tantalum niobium oxide (TaNbO5) (C2/m), at 2 GPa | r²SCAN | a: 7.656 Å | b: 7.702 Å | c lattice constant: 6.806 Å | volumetric mass density: 6.117 g/cm^3 | avg. NN distance rNN: 1.922 Å | shortest bond length from O to its first coordination sphere: 1.881 Å
1T-hafnium disulfide (P-3m1) | PET-MAD-S 1.6+D3(BJ) (machine-learned potential) | lowest zone-center optical phonon frequency (negative if imaginary): 170.8 cm⁻¹
Ru2TiAl3 intermetallic (Pmmm) | DFT-LDA | volume per atom: 13.8 Å³ per atom
Mg3HgS2Se2 (Pmm2) | GGA-PBE | conduction-band effective mass: 0.20 m0
In4TeSe2S (R3m), -2.25% biaxial strain in the (0001) plane, other dimensions held | PBE+D3(BJ) | mh* (harmonic average over directions): 0.320 m0 | strain energy per atom: 8.331 meV per atom | mean in-plane stress σ∥ (positive = tensile): -2.059 GPa
Nb2AsP (Pc), -0.75% biaxial strain in the (001) plane | GGA-PBE | strain energy per atom: 2.164 meV per atom | mean in-plane stress σ∥ (positive = tensile): -2.561 GPa
In4SbP3 (P-43m), (001)-plane biaxial strain: +0.8% | DFT-LDA (remark: without LO-TO splitting) | highest phonon wavenumber at q = 0 (without LO–TO splitting): 301 cm⁻¹
Tl2Te5 (I4/m) | GGA-PBE | volume per atom: 38.6 Å³ per atom
RbPbI2Br (P4/mmm), at 1 GPa | PET-OMAD-S (machine-learned potential) | lowest zone-center optical phonon frequency (negative if imaginary): -30.41 cm⁻¹
cubic strontium titanate (Pm-3m), shear strain of +2.25% between the [110] and [001] directions | rigid-ion Morse (force field) | strain energy per atom: 2.401 meV per atom | shear stress τ: 2.833 GPa
CaMg4Mn intermetallic (P-6m2) | MACE-MPA-0 (machine-learned potential) | volume per atom: 24.9 Å³ per atom
HfZrN2 (P4/mmm), at 3 GPa | GGA-PBE | volume per atom: 11.7 Å³ per atom
anatase hafnium oxide, +1% biaxial strain parallel to (001), zero out-of-plane strain | HSE06@PBE | calculated smallest direct gap: 6.476 eV; vs expt.: unstrained HfO2 (phase not stated): smallest direct gap = 5.9 eV
Ba2ScTaO6 (P4/mmm) | MACE-MPA-0 (machine-learned potential) | elastic stiffness c44: 87.30 GPa
Zr4Si3Ge (P2/m), in the Ti4Si3Ge lattice | SCAN | electronic DOS in a window of about ±0.2 eV centered on the Fermi energy: 0.327 states/eV per atom
bulk Janus 3R-MoSSe | GFN1-xTB (tight binding) (remark: doubtful: it relaxed to a cell whose proportions differ from the given one's by over 8%) | volume per atom: 18.6 Å³ per atom